Calculated properties

HSE06 predicts that TlLi2NaP2O7 (C2221) has a theoretical minimum vertical gap between the valence and conduction bands of 5.92 eV.
r2SCAN gives MnRbN2 (Cmce) a magnetic moment per atom of 0.00 Bohr magnetons per atom.
PBEsol predicts that ScTc4Ge2 (Pnnm) has a magnetic moment per atom of 0.00 Bohr magnetons per atom.
r2SCAN predicts that ZrBaKSbO6 (P4/mmm) has a V/N of 13.8 Å^3/atom.
r2SCAN+rVV10 predicts that LaCsSi2Te2O12 (P-3) has a Wulff-shape surface energy Σγ_hkl A_hkl/ΣA_hkl of 0.75 J/m2, a percentage of total facet area from the dominant form in the equilibrium morphology of 43 %, a flatness of the Wulff polyhedron of 2.01, an elongation of the equilibrium morphology of 1, a sphericity of the equilibrium crystal shape of 0.84 and an energy of formation of a 5 nm nanocrystal of -2.162 eV atom⁻¹.
r2SCAN predicts that a (11-1)-oriented surface of ZnLi4TeO6 (C2/m) has a surface energy per unit area of 0.83 J/m2.
r2SCAN+U+rVV10 predicts that cobalt(II,III) oxide (Co3O4) (C2/m) has a mass per unit volume of 5.54 g/cm^3, an energy relative to the most stable decomposition products of 238 meV per atom and a DOS at the Fermi level of 0.23 per eV per atom. In experiments on Co3O4 (cubic, Fd-3m), the density is 6.07 g/cm³ (298 K).
r2SCAN predicts that CoVSi (Pnma) has a mass per unit volume of 6.41 g/cm^3, an energy relative to the most stable decomposition products of -32 meV per atom and an atomisation energy per atom of 5.24 eV atom⁻¹.
r2SCAN+rVV10 predicts that CsSc16Hf6Te36 (P2/m) has a B_0 of 20 GPa.
r2SCAN gives Na6CrO8 (P21/m) a heat of formation of -1.55 eV atom⁻¹.
r2SCAN gives spinel cadmium indium sulfide a magnetic moment per atom of 0.00 Bohr magnetons per atom.
r2SCAN+rVV10 predicts that a (0001)-oriented surface of Bi4Na3Te8 (P-3m1) has a vacuum work function of 5.77 eV.
vdW-DF-cx predicts that Ti2CBi2 (R-3m) has a theoretical band gap E_g of 0.00 eV.
r2SCAN predicts that Ba2CdHfO5 (Pmm2) has a V/N of 16.6 Å^3/atom.
r2SCAN predicts that Sc6ReN8 (Fm-3m) has a B_0 of 199 GPa.
r2SCAN predicts that Pd3Se2 (R32) has a V/N of 19.0 Å^3/atom.
r2SCAN predicts that a (0001)-oriented surface of Ta16CsC8P4Se8 (P-6m2) (slab: large) has an energy of oxygen adsorption with the regularized-restored SCAN (r²SCAN) functional of 2.43 eV.
r2SCAN gives Zr3Hf4PdO16 (P1) a B_0 of 220 GPa.
r2SCAN predicts that CuPt4Co4 (C2/m) has a magnetic moment per atom of 1.02 Bohr magnetons per atom.
r2SCAN predicts that zinc hexafluorogermanate (ZnGeF6) (R-3) has a mass per unit volume of 4.44 g/cm^3, an energy relative to the most stable decomposition products of -99 meV per atom and an atomisation energy per atom of 3.98 eV atom⁻¹.
r2SCAN predicts that a (112)-oriented surface of NiYGe (I41md) (remark: on the Ni side of (112), nearest to Ni) has a CH4 dissociated-state energy with the fragments next to each other (r2SCAN meta-GGA) of -0.44 eV.
r2SCAN gives Ag2PdSe (Cmcm) a mass per unit volume of 8.99 g/cm^3, an energy relative to the most stable decomposition products of 37 meV per atom, an atomisation energy per atom of 3.25 eV atom⁻¹ and a DOS at the Fermi level of 0.12 per eV per atom.
r2SCAN+U predicts that the (010) surface of CuV2O6 (P-1) has a surface energy per unit area of 0.54 J/m2.
r2SCAN gives ordered Na0.75Li0.25CO2 (P1) a magnetic moment per atom of 0.00 Bohr magnetons per atom.
r2SCAN predicts that a (11-20)-oriented surface of Co4SiSb2 (P63/mmc) has a vacuum work function of 4.65 eV.
r2SCAN predicts that columbite-type calcium metaniobate has a heat of formation of -3.14 eV atom⁻¹. Measurements on it find a formation enthalpy of -2675.2 kJ/mol (298 K).
r2SCAN+rVV10 gives the (01-11) surface of CuAlS2 (P3m1) (remark: may be polar) a surface energy per unit area of 0.59 J/m2.
r2SCAN gives a (110)-oriented surface of MgCaLi3PN4 (P21/m) a surface energy per unit area of 1.01 J/m2.
r2SCAN+U gives Mo2Y2O7 (I41/a) (element: O) an energy to create one oxygen vacancy on a crystal facet of 3.66 eV.
RPBE gives PtNiW (C2/c) an O adsorption energy (RPBE) of -0.76 eV.
r2SCAN gives Ba2CeNbN4 (P4/nmm) a mass per unit volume of 6.18 g/cm^3, an energy relative to the most stable decomposition products of 94 meV per atom, an atomisation energy per atom of 5.48 eV atom⁻¹ and a DOS at the Fermi level of 0.17 per eV per atom.
SCAN gives ThMn2SiC (Cmcm) a theoretical band gap E_g of 0.00 eV.